Q: What does a photodiode's simulation (drift-diffusion, with HSE06's gap and AMSET on r2SCAN's bands) give for Mg3TeO6 (R-3)?
A: The bandwidth (BW) as a photodiode is 12.806 GHz, the bandwidth-efficiency product is 12.77 GHz, the photocurrent density at saturation is 1671.5 A/cm² and the quantum efficiency under 213 nm illumination is 100 %.

Task: estimate the a photodiode's simulation (drift-diffusion, with HSE06's gap and carriers and r2SCAN's spectrum) result for Cd4ZnS5 (No. 160) (remark: for evenly absorbed light, since the calculation absorbs none).
Answer: bandwidth (BW) as a photodiode 1.88 GHz and photocurrent density at saturation 268.0 A/cm²

Task: estimate the a photodiode's simulation (drift-diffusion, with HSE06's gap and AMSET on r2SCAN's bands) result for BiSbS3 (Pnma).
Answer: bandwidth (BW) as a photodiode 1.90 GHz, bandwidth-efficiency product 1.90 GHz, photocurrent density at saturation 830.2 A/cm² and quantum efficiency under 670 nm illumination 100 %

Task: estimate the a photodiode's simulation (drift-diffusion, with HSE06's gap and carriers and r2SCAN's spectrum) result for Ga6Se7 (No. 11) (wavelength: 570, thickness: 1500, diameter: 20, bias: 2, gap: HSE06, bands: hse06).
Answer: bandwidth (BW) as a photodiode 2.02 GHz, quantum efficiency under 570 nm illumination 99 %, bandwidth-efficiency product 2.01 GHz and photocurrent density at saturation 304.1 A/cm²

Q: What does a photodiode's simulation (drift-diffusion, with HSE06's gap and AMSET on r2SCAN's bands) give for AgMgGaTe3 (No. 8)?
A: The bandwidth (BW) as a photodiode is 18.69 GHz, the bandwidth-efficiency product is 18.69 GHz, the photocurrent density at saturation is 1186.9 A/cm² and the quantum efficiency under 213 nm illumination is 100 %.

Q: What does a photodiode's simulation (drift-diffusion, with HSE06's gap and AMSET on r2SCAN's bands) give for Ba2MgO3 (No. 15)?
A: The bandwidth (BW) as a photodiode is 1.30 GHz, the bandwidth-efficiency product is 1.30 GHz, the photocurrent density at saturation is 311.1 A/cm² and the quantum efficiency under 213 nm illumination is 100 %.

Q: What does a photodiode's simulation (drift-diffusion, with HSE06's gap and carriers and r2SCAN+rVV10's spectrum) give for CoScTe (F-43m) (remark: for evenly absorbed light, since the calculation absorbs none)?
A: The bandwidth (BW) as a photodiode is 9.74 GHz and the photocurrent density at saturation is 2022.5 A/cm².

Task: estimate the a photodiode's simulation (drift-diffusion, with HSE06's gap and AMSET on r2SCAN's bands) result for Sr7ZrN6 (No. 60).
Answer: bandwidth (BW) as a photodiode 3.21 GHz, bandwidth-efficiency product 3.21 GHz, photocurrent density at saturation 288.3 A/cm² and quantum efficiency under 355 nm illumination 100 %

Task: estimate the a photodiode's simulation (drift-diffusion, with HSE06's gap and carriers and r2SCAN's spectrum) result for LaTeI (No. 62) (wavelength: 193, thickness: 2000, diameter: 50, bias: 3, gap: HSE06, bands: hse06).
Answer: bandwidth (BW) as a photodiode 1.45 GHz, quantum efficiency under 193 nm illumination 100 %, bandwidth-efficiency product 1.45 GHz and photocurrent density at saturation 86.6 A/cm²

Task: estimate the a photodiode's simulation (drift-diffusion, with HSE06's gap and carriers and r2SCAN+rVV10's spectrum) result for Ba3Sr3Bi2N2 (No. 194).
Answer: bandwidth (BW) as a photodiode 5.44 GHz, bandwidth-efficiency product 5.08 GHz, photocurrent density at saturation 1586.3 A/cm² and quantum efficiency under 980 nm illumination 93 %

Q: What does a photodiode's simulation (drift-diffusion, with HSE06's gap and AMSET on r2SCAN's bands) give for KSbP2S6 (No. 4)?
A: The bandwidth (BW) as a photodiode is 0.37 GHz, the bandwidth-efficiency product is 0.37 GHz, the photocurrent density at saturation is 31.2 A/cm² and the quantum efficiency under 355 nm illumination is 100 %.

Q: What does a photodiode's simulation (drift-diffusion, with HSE06's gap and AMSET on r2SCAN's bands) give for YInN2 (No. 62)?
A: The bandwidth (BW) as a photodiode is 3.85 GHz, the bandwidth-efficiency product is 3.85 GHz, the photocurrent density at saturation is 1073.0 A/cm² and the quantum efficiency under 248 nm illumination is 100 %.